{"compound": "Ca1 Nb2 O6 Sr1", "space_group": "P4/mmm, No. 123", "system": "1 + 1 superlattice", "method": "DFT (LDA)", "density of states within about 0.4 eV of the Fermi energy [states/eV per atom]": 0.252}
{"compound": "Mo1 N2 Ta2 W1", "space_group": "P2₁/m, No. 11", "system": "2 + 2 superlattice", "method": "mBEEF", "density of states within about 0.4 eV of the Fermi energy [states/eV per atom]": 0.262}
{"compound": "MoWBC2", "space_group": "Pmm2", "system": "2 + 2 superlattice", "method": "optPBE-vdW", "density of states within about 0.4 eV of the Fermi energy [states/eV per atom]": 0.481}
{"compound": "Au1 Ca1 Co1 Ge2", "space_group": "I-4m2, No. 119", "method": "HSEsol", "density of states within about 0.4 eV of the Fermi energy [states/eV per atom]": 0.279, "spin polarization around the Fermi energy [%]": -6.10, "max. atomic spin moment ms [μ_B]": 1.968}